Computed values

| compound | symmetry | case | functional | remark | result |
|---|---|---|---|---|---|
| W(110) (clean surface) | - | reaction HfCl4 → HfCl3* + Cl* at a full inhibitor layer of acetic acid (bound by AcOH → C2H3O2* + ½ H2; 7.4 per nm²), less one molecule per cell,, 1.48 nm² periodic slab model | r²SCAN+rVV10 | the inhibitors move aside, over an unknown barrier | Bader charge of the reacting W atom at the transition state 0.46 e; Bader charge of the reacting Hf atom at the transition state 2.52 e; Bader charge of the reacting Cl atom at the transition state -0.61 e |
| 2H-MoS2 | P6_3/mmc, hexagonal | sodium substitutional on molybdenum (Na_Mo) | r²SCAN+rVV10 | the spin is unsure | unpaired electrons (charge 0) 1; local moment on the Na atom (charge 0, in its PAW sphere) 0.00 μB |
| monoclinic HfO2 | P21/c | La on Hf's site next to interstitial H, net spin 1 μB at charge -1 and 0 μB at charge -2, in a metastable form at charge -1 | DD-r²SCAN | one charge is never the lowest (negative U); the host also self-traps holes; such values missed their lab check | vertical emission energy if radiative (hole capture at charge -2) 1.33 eV; vertical photoionization energy (hole release from charge -1) 5.12 eV |
| polar orthorhombic (Pca21) HfO2 with Sc on 12.5% of the cation sites and Nb on 12.5% of the cation sites | - | stress-free, one SQS (Hf24Sc4Nb4O64), homogeneous switching, polar layers become spacers and spacers become polar | PBEsol | the same calculation in r2SCAN+rVV10 missed its lab check; real films switch at far lower fields | intrinsic coercive field from the path's steepest slope (forward) 13.4 MV/cm; intrinsic coercive field from the path's steepest slope (backward) 15.7 MV/cm |
| Si2N2O | Cmc21 | B on Si's site next to a vacancy of N, charge 0, atom: N with 1 B at 1.46 Å and 2 Si at 1.74 Å, 1.5 Å from the defect | r2SCAN | - | Bader charge of N (ground state) -2.26 e; change in the Bader charge of N (from the perfect crystal) 0.05 e |
| amorphous In-Ga-Zn oxide (In:Ga:Zn = 4:2:3) | - | O atom (bonded to 1 In, 2 Ga and 1 Zn at 1.89 to 2.61 Å), defect-free, quenched sample 2 | HSE06 on r²SCAN geometries | such values missed their lab check; a learned potential made the glass | quadrupole coupling C_Q of ¹⁷O -3.51 MHz |
| aqueous equilibrium [In(HO2)(H2O)5]²⁺ + HO2⁻ ⇌ [In(HO2)2(H2O)5]⁺ | - | ligand, in any protonation state: peroxide | r²SCAN-D4/SMD//B3LYP-D4 with no outer waters | the same calculation in ωB97M-V/SMD missed its lab check; the method's mean absolute error on like measurements is 8.8 log units | log10 of the binding constant at 25 °C 14.3 |
| regular Si-N bond near the interface of nitrided SiO2 on Si(001) | - | 1.5 Å into the amorphous SiO2 from interface 1, total charge 0, reaction: Si-N + H2O → Si-OH + H-N | RPBE | one path at one site in one model; not checked against measurements | forward barrier 1.16 eV; reverse barrier 0.87 eV; reaction energy (final less initial state) 0.29 eV |
| gas-phase reaction Nb((CH3)3CN)(N(CH3)2)3 → NbH((CH3)3CN)(N(CH3)2)2 + CH3NCH2 | - | - | transition-state theory on ωB97M(2)//PBE0-D3(BJ) with Lindemann falloff | the same calculation in ωB97M-V missed its lab check on main-group rates; the saddle lies below the separated products | log10 of the rate constant in s⁻¹ (300 °C, in 100 Pa of N2) -3.4 |
| CH3C(C)C(CH2)CH3 adsorbate on Ru/Si-terminated RuSi(110) in the CsCl structure | - | - | rev-vdW-DF2 | - | net Bader charge on the adsorbate -1.55 e; work function change on adsorption (one adsorbate per 0.97 nm²) -0.93 eV; highest harmonic wavenumber of the adsorbate 3029 cm-1 |
| gas-phase dissociative electron attachment e⁻ + ZnEt → Zn + C2H5⁻ | - | - | r²SCAN-D4//ωB97X-D3(BJ) | not checked against measurements | thermochemical threshold energy at 0 K 0.92 eV |
| interstitial H atom near the interface of a GeO2 layer on Ge(001) | - | 6.3 Å into the Ge from interface 1, bonded to 2 Ge at charge +1, bonded to 1 Ge at charge -1 | r2SCAN | one site in one model; a metastable level in HSE06; its depth differs with its charge; the same calculation in HSE06 missed its lab check | transition level above valence band of Ge (0/-1) 0.04 eV |
| SiF2N(CH3)2* ⟶ SiFN(CH3)2* + F* at the Si-terminated (011) facet of RhSi (MnP structure type, lattice constants b < a < c) | - | - | harmonic transition-state theory on RPBE//rev-vdW-DF2 | - | log10 of the forward rate constant in s⁻¹ (200 °C) 5.7; log10 of the forward rate constant in s⁻¹ (300 °C) 6.9; log10 of the forward rate constant in s⁻¹ (400 °C) 7.8; log10 of the backward rate constant in s⁻¹ (300 °C, per site at unit coverages) 5.3 |
| 4H-SiC/SiO2 heterostructure formed on the polar faces (model no. 3) | - | Si atom (bonded to 1 F at 1.60 Å and 3 C at 1.87 to 1.89 Å; bonded to the added F; 0.7 Å into the 4H-SiC from the interface at the Si face (0001) of 4H-SiC) at a Si dangling bond (backed by three C) with added F (charge 0; 0.1 Å into the amorphous SiO2 from the interface at the Si face (0001) of 4H-SiC) in a stack | r²SCAN ΔSCF on HSE06 geometries | atoms' shifts narrowly missed their lab check; one small model of the interface; the frozen core made Si's shifts 12% too large in test molecules | core-level Si 2p binding-energy shift (relative to the mean line inside the 4H-SiC without the defect) 0.82 eV |
| magnesium oxide (MgO) | - | cobalt interstitial (Co_i) | r2SCAN | - | distance from the Co atom to its nearest neighbour, O (charge +3) 1.75 Å; distance from the Co atom to its nearest neighbour, O (charge +2) 1.82 Å; distance from the Co atom to its nearest neighbour, O (charge +1) 1.75 Å; distance from the Co atom to its nearest neighbour, O (charge 0) 1.80 Å; distance from the Co atom to its nearest neighbour, O (charge -1) 1.87 Å |
| C2H6 adsorbed on the bare (0001) facet of Ru | - | molecularly adsorbed at 0.99 per nm² | r²SCAN+rVV10 | - | net Bader charge on the adsorbate 0.00 e; work function change on adsorption -0.55 eV |